crystal & space group & theory & colour CIELAB (L*) & colour CIELAB (a*) & colour CIELAB (b*) & colour CIELAB (C*) \\
\hline
Sr2RuTaO6 & Fm-3m & r²SCAN & 50 & 0.00 & -14 & 14 \\
Cu3 Se8 & R$\bar{3}$, rhombohedral & r²SCAN & 58 & -3 & -15 & 15 \\
Y2Rh5InGa2 & P4/mbm & r²SCAN & 79 & -1 & 12 & 12 \\
Cd2 Mg6 Pd1 & P$\bar{6}$2m, hexagonal & r²SCAN & 92 & -1 & -1 & 2 \\
Ca2 Ge4 Rh1 Zn3 & P$\bar{4}$m2, tetragonal & r²SCAN & 77 & 4 & -2 & 5 \\
Nb3 Re1 Ta4 & P4/mmm, tetragonal & r²SCAN & 77 & 1 & 0.00 & 1 \\
AgZn7Al12 & R-3 & r²SCAN & 96 & 0.00 & 1 & 1 \\
Ba2 Ga3 Zn1 & Fmmm, orthorhombic & r²SCAN & 67 & 20 & -5 & 21 \\
Au2 Mn1 Nb1 & P4/mmm, tetragonal & r²SCAN & 81 & -1 & 6 & 6 \\
Ga1 Ir1 Mg1 Pd1 & Pmmm, orthorhombic & r²SCAN & 78 & 1 & 4 & 5 \\
La2PtSi & P21/m & r²SCAN & 74 & 0.00 & 4 & 4 \\
Ag1 Ni1 Pt2 & R3m, rhombohedral & r²SCAN & 83 & 2 & 5 & 6 \\